Calculated properties

wurtzite gallium(III) nitride (P6_3mc), Mn(Ga)-N(i) complex, charge -1, Cs symmetry, local vibrational mode: the 3rd highest of 3, in a phonon gap by r2SCAN meta-GGA (remark: its lab check passed, but had no case like this) → isotopic shift in harmonic frequency on replacing the defect's ¹⁴N with ¹⁵N -5.4 1/cm, change in harmonic vibrational wavenumber when one ¹⁴N lying 1.43 Å from the defect's nitrogen is replaced by ¹⁵N -6.4 1/cm
4H-SiC (P63mc), vanadium (V, which isn't a vacancy) on Si's site next to interstitial C, 4H polytype, charge +2, Cs symmetry, local vibrational mode: the highest of 3 found about its light atoms by r2SCAN meta-GGA (remark: further local modes may be missing) → harmonic isotope shift ν(¹³C) − ν(¹²C) for substitution of the defect C atom -35.1 1/cm, Δω_harm (¹²C→¹³C, one C at 1.44 Å from defect C) -10.6 1/cm
o-hafnium dioxide (Pca2_1), C(O)-C(O) complex, charge +2, at a 4-fold site of O, C1 symmetry, local vibrational mode: the only one, mainly a stretch of C-C by r2SCAN meta-GGA (remark: its lab check passed, but had no case like this) → ¹²C→¹³C isotope shift of the harmonic frequency with both defect C atoms substituted -73.1 1/cm
α-Al2O3 (R-3c), C on Al's site next to Y on Al's site, charge -1, C1 symmetry, local vibrational mode: the 2nd highest of 2 found about its light atoms by r2SCAN meta-GGA (remark: its lab check passed, but had no case like this; the structure may be metastable in r2SCAN; may lie within the host's longitudinal optical band) → harmonic isotope shift ν(¹³C) − ν(¹²C) for substitution of the defect C atom -14.4 1/cm
alpha-quartz GeO2 (P3121), N on O's site next to P on Ge's site, charge 0, C1 symmetry, local vibrational mode: the 6th highest of 7, in a phonon gap by r2SCAN meta-GGA (remark: its lab check passed, but had no case like this) → isotopic shift in harmonic frequency on replacing the defect's ¹⁴N with ¹⁵N -2.1 1/cm
zinc-blende indium(III) phosphide (F-43m), N(P)-O(P) complex, charge +1, Cs symmetry, local vibrational mode: the 5th highest of 6, shared by the defect's N and O by r2SCAN meta-GGA (remark: the structure may be metastable in r2SCAN) → isotopic shift in harmonic frequency on replacing the defect's ¹⁴N with ¹⁵N -7.7 1/cm, harmonic wavenumber shift Δν on substituting ¹⁸O for ¹⁶O at the defect's oxygen site -17.7 1/cm
zinc-blende gallium(III) arsenide (F-43m), N(As)-Si(As) complex, charge -1, Cs symmetry, local vibrational mode: the 6th highest of 6, mainly a stretch of Ga-Si by r2SCAN meta-GGA → change in harmonic wavenumber when the defect's silicon-28 atom is replaced by silicon-30 -9.8 1/cm